Computed values

| compound | case | theory | remark | result |
|---|---|---|---|---|
| a-Ga-Zn-O (cation ratio Ga:Zn = 1:1) | Ga atom (bonded to 4 O at 1.83 to 1.85 Å), pristine, quenched model 8 | r2SCAN | such values missed their lab check; a learned potential made the glass | quadrupole interaction constant C_Q of the ⁷¹Ga nucleus -8.2 MHz; asymmetry ηQ of the quadrupole coupling tensor 0.61 |
| a-Ga-Zn-O (cation ratio Ga:Zn = 5:1) | Ga atom (bonded to 4 O; 2.02 Å from the defect) at an O vacancy (charge +2; the missing O was bonded to 3 Ga; nearest metals Ga at 1.5 Å, Ga at 2.0 Å, Ga at 2.8 Å, Ga at 3.0 Å and Ga at 3.4 Å) | HSE06 on r²SCAN geometries | such values missed their lab check; a learned potential made the glass | quadrupole interaction constant C_Q of the ⁷¹Ga nucleus 24.9 MHz |
| a-In-Ga-O (cation ratio In:Ga = 1:5) | Ga atom (bonded to 4 O; to 5 O without the defect; 2.47 Å from the defect) at an O vacancy holding one H (charge +1; as H on metal; the missing O was bonded to 4 Ga; nearest metals Ga at 1.9 Å, Ga at 2.1 Å, Ga at 2.5 Å, Ga at 2.7 Å and Ga at 3.0 Å) | r2SCAN | such values missed their lab check; a learned potential made the glass; the structure isn't a minimum in HSE06; includes a lasting rearrangement of the glass | quadrupole interaction constant C_Q of the ⁷¹Ga nucleus 11.5 MHz; asymmetry ηQ of the quadrupole coupling tensor 0.71 |
| a-In–Ga–Zn–O with cation ratio In:Ga:Zn = 1:4:1 | Ga atom (with a share of the trapped electrons; neighbours O at 1.85, 1.87 and 1.96 Å; nearest metal Ga at 2.42 Å; 1.59 Å from the defect) at an O vacancy holding one H (charge -1; as H on metal; the missing O was bonded to 3 Ga; nearest metals Ga at 1.6 Å, Ga at 1.7 Å, Ga at 2.1 Å, Ga at 3.4 Å and Ga at 3.5 Å) | LAK on r²SCAN geometries | such values missed their lab check; a learned potential made the glass; metals trap two of the electrons, and in HSE06 such forms are almost never as stable as charge +1; the sign means little, as η is near 1 | quadrupole interaction constant C_Q of the ⁷¹Ga nucleus 13.8 MHz; asymmetry ηQ of the quadrupole coupling tensor 0.92 |
| a-Ga-Zn-O (cation ratio Ga:Zn = 2:1) | Ga atom (bonded to 4 O; 3.52 Å from the defect) at interstitial H (charge -1; as a hydroxyl; nearest metals Ga at 2.3 Å, Zn at 2.4 Å, Ga at 2.5 Å, Ga at 2.5 Å and Zn at 2.7 Å) | r2SCAN | such values missed their lab check; a learned potential made the glass; metals trap two of the electrons; includes a lasting rearrangement of the glass | quadrupole interaction constant C_Q of the ⁷¹Ga nucleus 12.8 MHz; asymmetry ηQ of the quadrupole coupling tensor 0.61 |
| a-In-Ga-O (cation ratio In:Ga = 1:2) | Ga atom (bonded to 4 O; 3.05 Å from the defect) at an O vacancy holding two H (charge 0; as two H on metals; the missing O was bonded to 2 Ga; nearest metals Ga at 1.7 Å, Ga at 1.9 Å, Ga at 2.6 Å, In at 3.4 Å and In at 3.5 Å) | LAK on r²SCAN geometries | such values missed their lab check; a learned potential made the glass; includes a lasting rearrangement of the glass | quadrupole interaction constant C_Q of the ⁷¹Ga nucleus 11.3 MHz |
| a-In–Ga–Zn–O with cation ratio In:Ga:Zn = 2:3:1 | Ga atom (bonded to 4 O; to 5 O without the defect; 3.93 Å from the defect) at an O vacancy holding one H (charge -1; as H on metal; the missing O was bonded to 2 In, 1 Ga and 1 Zn; nearest metals In at 1.7 Å, Zn at 2.2 Å, Ga at 2.3 Å, In at 3.1 Å and Ga at 3.4 Å) | LAK on r²SCAN geometries | such values missed their lab check; a learned potential made the glass; it may ionize in a larger cell; metals trap two of the electrons, and in HSE06 such forms are almost never as stable as charge +1; the sign means little, as η is near 1 | quadrupole interaction constant C_Q of the ⁷¹Ga nucleus 11.7 MHz |
| amorphous Ga2O3 | Ga atom (bonded to 5 O at 1.87 to 2.09 Å) (the lower in coupling of 2 such), defect-free, quenched sample 6 | r2SCAN | such values missed their lab check; a learned potential made the glass | quadrupole interaction constant C_Q of the ⁷¹Ga nucleus -26.9 MHz; asymmetry ηQ of the quadrupole coupling tensor 0.54 |
| a-In–Ga–Zn–O with cation ratio In:Ga:Zn = 1:2:1 | Ga atom (bonded to 4 O; 3.00 Å from the defect) at an O vacancy holding two H (charge 0; as two H on metals; the missing O was bonded to 2 Ga and 1 Zn; nearest metals Ga at 1.7 Å, Zn at 2.6 Å, Ga at 2.6 Å, Ga at 3.1 Å and Ga at 3.1 Å) | LAK on r²SCAN geometries | such values missed their lab check; a learned potential made the glass; includes a lasting rearrangement of the glass | quadrupole interaction constant C_Q of the ⁷¹Ga nucleus 7.5 MHz |